monoclinic Nb3O7(0 0 1) surface [C2/m, #12] by r2SCAN → surface formation energy 0.7 J/m^2
ScRh2Sb [I4/mmm], (100) surface by r2SCAN → surface formation energy 1.4 J/m^2
orthorhombic Cd3Sn(2 0 1) surface [Pmmn, #59] by r2SCAN → surface formation energy 0.4 J/m^2
rhombohedral I2O9Zn3(0001) surface [R3, #146] by r2SCAN (remark: may be polar) → surface formation energy 0.5 J/m^2
rhombohedral Au2C2Ti3(0001) surface [R-3m, #166] by r2SCAN → surface formation energy 0.8 J/m^2
hexagonal Hg7O24Si12(10-12) surface [P6/mmm, #191] by r2SCAN (remark: perhaps lowered by a distortion) → surface formation energy 0.8 J/m^2
CuAu2TaTe4 [Pma2], (010) surface by r2SCAN+rVV10 → surface formation energy 0.6 J/m^2
tetragonal HgNa4Te2(1 1 2) surface [P4/mmm, #123] by r2SCAN → surface formation energy 0.3 J/m^2
trigonal tin(II) iodide(10-13) surface [P-3m1, #164] by r2SCAN+rVV10 → surface formation energy 0.2 J/m^2
monoclinic HgInK3S3Te(1 0 1) surface [P2_1/c, #14] by r2SCAN → surface formation energy 0.2 J/m^2
CuMnSe2 [I-42d], (112) surface by r2SCAN → surface formation energy 0.4 J/m^2
tetragonal Al2MgTe4(1 1 4) surface [I-42m, #121] by r2SCAN+rVV10 (remark: perhaps lowered by a distortion) → surface formation energy 0.5 J/m^2
Ti4CuAl11 [I4/mmm], (111) surface by r2SCAN → surface formation energy 1.4 J/m^2
cubic AsPtRu(1 1 1) surface [Fm-3m, #225] by r2SCAN+rVV10 → surface formation energy 1.7 J/m^2
tetragonal PtS4Ti(1 1 1) surface [P4_122, #91] by r2SCAN+rVV10 → surface formation energy 0.8 J/m^2
trigonal Cd3STe2(01-13) surface [P3m1, #156] by r2SCAN → surface formation energy 0.3 J/m^2
Ag2Au8Al [C2/m], (51-1) surface by RPBE → surface formation energy 0.5 J/m^2
trigonal LaNi2PaSi2(0001) surface [P-3m1, #164], NM calculation by r2SCAN → surface formation energy 1.5 J/m^2
Bi2Ge2S7 [P1], (011) surface by r2SCAN+rVV10 → surface formation energy 0.2 J/m^2
monoclinic As2CaO6(0 1 0) surface [C2/c, #15] by r2SCAN → surface formation energy 0.5 J/m^2
tetragonal FGa2S6Sr2Y(1 0 1) surface [P-42_1m, #113] by r2SCAN+rVV10 → surface formation energy 0.6 J/m^2
full-Heusler Fe2GeTi(3 3 1) surface [Fm-3m, #225], NM calculation by r2SCAN → surface formation energy 3.0 J/m^2
Mn3Fe8Si5 [Pm-3m], (110) surface by r2SCAN → surface formation energy 2.2 J/m^2
rhombohedral sodium gallate(10-14) surface [R-3m, #166] by r2SCAN+rVV10 → surface formation energy 0.9 J/m^2